Simulation summary

baddeleyite-type HfO2, N–Ca defect pair (N(O)–Ca(Hf)), most favourable atomic arrangement for each defect charge | DFT-HSE06 (remark: the supercell may bias an open shell's anisotropy; not checked against measurements) | ΔE_form at ε_vol = -1.5% (hydrostatic), q = +1, E_F at VBM: 199 meV | ΔE_form at ε_vol = +1.5% (hydrostatic), q = +1, E_F at VBM: -203 meV | change in defect formation energy at -2% biaxial strain in the (001) plane for charge state +1, with the Fermi level at the VBM: 279 meV | change in defect formation energy at +2% biaxial strain in the (001) plane for charge state +1, with the Fermi level at the VBM: -405 meV | strain-induced shift in formation energy for charge state q = +1 with E_F at the valence band maximum, uniaxial stress along [100], ε = -1%: 74 meV | strain-induced shift in formation energy for charge state q = +1 with E_F at the valence band maximum, uniaxial stress along [100], ε = +1%: -80 meV
H-saturated Si(001)-(2×1) surface, reaction Si(SiH3)4(g) + H* → Si(SiH3)3* + SiH4(g) (exchange with a surface group; the two bonds swap partners) at a surface Si atom, simulation box cross-sectional area: 2.36 nm2 | r2SCAN+rVV10 | length of the new Si-Si bond in the product: 2.36 Å
gaseous SiHClBr, name: bromochlorosilyl radical | binary-encounter-Bethe (BEB) theory on G0W0 levels//ωB97X-D3(BJ) (remark: not checked against measurements) | total electron impact ionisation cross-section at 10 eV: 0.111 Å² | total electron impact ionisation cross-section at 12 eV: 0.487 Å² | total electron impact ionisation cross-section at 15 eV: 2.14 Å² | total electron impact ionisation cross-section at 20 eV: 5.08 Å² | total electron impact ionisation cross-section at 30 eV: 8.72 Å² | total electron impact ionisation cross-section at 50 eV: 11.1 Å²
WN (Pm-3m), Rh dissolved, chemical-potential range limited by precipitation of the pure elements or by vacancies forming spontaneously, without other compounds as competing phases | RPBE on r2SCAN geometries (remark: not checked against measurements) | equilibrium E_a for interstitial diffusion from the ground-state site, W-rich: 5.02 eV | equilibrium E_a for interstitial diffusion from the ground-state site, N-rich: 5.50 eV
amorphous multicomponent oxide with In, Ga and Zn cations in a mole ratio of 2:1:3, 24 In atoms, no defects, quench #6 | DFT-r2SCAN (remark: not checked against measurements; a learned potential made the glass) | standard deviation of per-atom In 1s binding-energy shifts in the initial-state approximation: 0.25 eV | minimum initial-state In 1s binding energy shift relative to the mean: -0.41 eV | maximum initial-state In 1s binding-energy shift relative to the mean over these atoms: 0.53 eV
amorphous In-Ga-Zn oxide (In:Ga:Zn = 3:2:1), O atom (bonded to 2 Ga and 1 Zn; 2.86 Å from the defect) at interstitial H (charge -1; as H on metal; nearest metals Zn at 1.7 Å, In at 1.8 Å, In at 2.6 Å, In at 3.3 Å and Ga at 3.7 Å) | HSE06 on r2SCAN geometries (remark: such values missed their lab check; a learned potential made the glass; usually not the lowest form at this charge) | oxygen-17 quadrupolar coupling C_Q: 5.16 MHz
amorphous multicomponent oxide with In, Ga and Zn cations in a mole ratio of 3:1:2, Zn atom (bonded to 3 O; 3.61 Å from the defect) at an O vacancy with one H 3.6 Å away (charge -1; as H on metal; the missing O was bonded to 3 In and 1 Ga; the metals nearest to the vacant site are Zn at 1.5 Å, Ga at 1.6 Å, In at 2.5 Å, Zn at 2.8 Å and Zn at 3.5 Å) | DFT-r2SCAN (remark: not checked against measurements; a learned potential made the glass; it may ionize in a larger cell; metals trap two of the electrons, and in HSE06 such forms are almost never as stable as charge +1; without the cell's charged background, about 0.2 eV higher per unit of positive charge; with the core hole its sign may differ) | ΔE_B(Zn 1s, initial state) with respect to the pristine-film Zn average: 0.54 eV | initial-state Zn 1s core-level binding energy shift relative to the same atom in the defect-free structure: 0.11 eV
clean GaN(10-10) surface, C atom (in C6O5W; bonded to W, and to N of the surface) of reacted W(CO)6 (split into C6O5W (on Ga and N) and O (on Ga)), adsorbate coverage of 1.01 per nm² | HSE06 ΔSCF on r2SCAN+rVV10 geometries (remark: its lab check passed, but had no case like this; other products may be lower; less sure, as electrons probably drifted into a level that the hole pulls down) | C 1s core ionization energy (relative to the vacuum level of the surface with no adsorbate, calibrated using one experimental peak): 290.54 eV
γ-InSe:Cd (R3m) with 2% of In replaced by Cd (3.4 × 10^20 cm^-3), bulk vdW solid, neutral dopant array, site coordinated by 3 Se plus 1 In in the upper half of the layer (z), undoped-host lattice parameters from r2SCAN+rVV10, site point group 3m, SOC off | r2SCAN on r2SCAN+rVV10 geometries (remark: the same calculation in HSE06 missed its lab check; another form is close in energy, and other methods may prefer it) | m*_opt along c (rigid-band model of the undoped host at the same hole density): 0.212 m₀ | rigid-band basal-plane (⊥ c) hole optical mass of the dopant-free host at the same carrier concentration: 1.41 m₀
alpha-Al2O3, La–Cl defect pair (La(Al)–Cl(O)), charge 0, spin 1/2, about C1 symmetry, nucleus: O with 3 Al at 1.82 to 1.86 Å and 1 La at 2.17 Å, 2.17 Å from the atom with the most spin | r2SCAN on HSE06 geometries (remark: this charge is never the stable one) | ¹⁷O quadrupolar coupling constant C_Q: 3.53 MHz | ∫(ρ↑ − ρ↓) dV over the atom's Voronoi cell: 0.062 electrons
short-circuited TaC(111)/Hf0.5Zr0.5O2(001)/TaC(111) capacitor with a polar Pca2_1 film and Ta-terminated electrodes, 8-cation-layer ordered-alloy film, NaCl-type TaC coherently strained to it, single domain, atomically abrupt interfaces, cubic fluorite as the polarization reference | LDA on r2SCAN+rVV10 geometries (remark: not checked against measurements) | electric field in the film perpendicular to the interfaces (positive in the polarisation direction): 4.1 MV/cm
SiHCl3 adsorbed on Si-terminated TaSi2(10-12) precovered with 6.5 I per nm², slab area 1.53 × 10⁻¹⁴ cm² per cell | rev-vdW-DF2 (remark: the surface itself rearranges; an adsorbed state may be short-lived; the search may have missed a lower arrangement of the layer) | sum of net atomic Bader charges over the adsorbate: -0.03 e | ΔWF on adsorption: 0.08 eV | top harmonic vibrational frequency of the adsorbed species: 2236 cm⁻¹
reaction Si2Cl6* → SiCl2SiCl3* + Cl* on Si-terminated IrSi(011) (axes b < a < c) precovered with 5.1 F per nm², slab area 1.57 × 10⁻¹⁴ cm² per cell | harmonic transition-state theory on r2SCAN+rVV10//rev-vdW-DF2 (remark: the same calculation in rev-vdW-DF2 missed its lab check on clean surfaces' barriers; the saddle has no imaginary mode on a rigid slab; may be too fast, as any rise to the separated fragments isn't counted) | log10 k_f(200 °C) in s⁻¹: -4.0 | log10 k_f(300 °C) in s⁻¹: -1.3 | log10 k_f(400 °C) in s⁻¹: 0.6 | log10 of the probability of reaction per impinging gas molecule at 300 °C, provided the layer does not block it: -13.2
3C-SiC, Si antisite on the C site, 3C polytype, charge +1, spin 1/2, about Cs symmetry, nucleus: C with 4 Si at 1.88 to 1.90 Å, 3.1 Å from the atom with the most spin, mean of 2 alike | DD-PBE0 on HSE06 geometries | isotropic ¹³C hyperfine coupling constant: 6.12 MHz | b(¹³C) (where A∥ = a + 2b): 5.17 MHz | ∫(ρ↑ − ρ↓) dV over the atom's Voronoi cell: 0.047 electrons
gaseous tBuBr, name: tert-butyl bromide | G0W0@ωB97X-D3(BJ)//ωB97X-D3(BJ) (remark: not checked against measurements) | binding energy of occupied level 9 counted down from the HOMO, degenerate levels counted once: 22.8 eV | binding energy of occupied level 10 counted down from the HOMO, degenerate levels counted once: 23.5 eV | binding energy of occupied level 11 counted down from the HOMO, degenerate levels counted once: 26.5 eV
rhombohedral LaAlO3 (R-3c), interstitial vanadium diffusion, path: the lowest for long-range travel along one line, charge +2 | DFT-r2SCAN (remark: rough, as the host's stress is far from linear; a rival form or path lies close; the supercell may bias an open shell's anisotropy; not checked against measurements) | migration energy E_m at ΔV/V_0 = -1.5% (hydrostatic): 0.979 eV | migration energy E_m at ΔV/V_0 = +1.5% (hydrostatic): 0.894 eV | diffusion barrier at +2% equibiaxial strain in the (001) plane: 0.617 eV
one carbon atom introduced into the amorphous Ta4N5 structure, single-cell result, most stable binding site, local environment Ta 2.11, 2.19, 2.19, 2.27, 2.27 Å, without zero-point energy | DFT-r2SCAN (remark: not checked against measurements; a most stable site has a host atom moved to another place, and a lower one may have been missed; a learned potential made the glass) | solution energy per solute atom at the energetically preferred site, with respect to diamond: -0.58 eV
Cl occupying the oxygen site in amorphous 1:4:1 In-Ga-Zn oxide | HSE06 (relaxed in HSE06) (remark: a learned potential made the glass; not checked against measurements; the sites that gave a value needn't be typical; some of the neutral vacancies are shallow in r2SCAN, and may ionise in a larger cell) | standard deviation over sites of the Fermi level, counted upwards from the conduction band minimum, at which the ion takes two electrons and parts into a neutral O vacancy and a distant ion (charge +1): 0.23 eV
Q³ α-cristobalite SiO2(101) surface (4.9 SiOH nm⁻²), gain peak (mostly the wag of CH2 bonded to C and O) in the infrared difference spectrum (after less before, reacting groups only, field normal to the surface, 20 cm-1 line width) of the step O-H* + Hf(OEt)4 → O-Hf(OEt)3* + EtOH, computational cell 1.6 nm² in area | r2SCAN+rVV10 (remark: not checked against measurements; the product may have lower forms) | integrated absorption intensity A gained per cell, as for one IR line of equal height: 5.5 km/mol
MgZnSe2 (P-4m2), Hf on Zn's site, an ordered alloy | r2SCAN+rVV10 | Bader charge of the Hf atom in charge state +2: 2.07 e | Bader charge of the Hf atom in charge state +1: 1.78 e | Bader charge of the Hf atom in charge state 0: 1.91 e
a Ge dangling bond (backed by two Ge and one Si) near the interface of SiO2 on relaxed Si0.25Ge0.75(001), 0.5 Å into the Si0.25Ge0.75 from interface 2, total charge 0, reaction: Ge• + HCl → Ge-Cl + H | DFT-r2SCAN (remark: one path at one site in one model; the released atom ends up bonded, not free; the reactants have a lower arrangement; not checked against measurements) | reaction energy ΔE_r (E_FS − E_IS): -0.84 eV
(0001)-oriented wurtzite Al0.67Sc0.33N between shorted (110)-oriented molybdenum electrodes, 8 cation planes thick, ordered alloy with zigzag chains of the rarer cation, bcc Mo strained to fit the film, single domain, with 1/3 F added for each outermost cation at its top interface, polarized away from the top interface | r2SCAN+rVV10 (remark: not checked against measurements; an interface reacted; includes any change in the interface's reconstruction) | energy change from the stoichiometric interface (relative to F2 at 0 K, uncorrected): -3.64 eV per F added
Ni-site Mo at the coincidence interface of NiAl(110) on O-terminated α-quartz SiO2(0001), 1 solute per 1.74 nm², 15:8 surface unit cell match, twist angle 30°, SiO2 strain 2.9% and 0.8% | DFT-r2SCAN (remark: not checked against measurements; an idealized interface, with no sites tried inside the SiO2; the partner has distorted; the conductor would break within itself first; the fracture surfaces are metastable; the bare oxygen-rich face may have a lower form) | free surface segregation energy, bulk NiAl substitutional site → NiAl fracture surface (negative when surface-bound): -0.98 eV
Si0.5Ge0.5(100)-(2×1), with one Cl on each dimer atom, N atom (bonded to 2 C and Hf; one of 3 alike) of intact adsorbed Hf(NMe2)4, coverage 0.82 per nm² | HSE06 ΔSCF on r2SCAN+rVV10 geometries (remark: not checked against measurements; one random arrangement of the alloy; at best metastable, as a reacted form is lower) | core-level shift (CLS) of N 1s referenced to the N atom with 2 C and one Hf as nearest neighbors in an isolated Hf(NMe2)4 molecule: 0.19 eV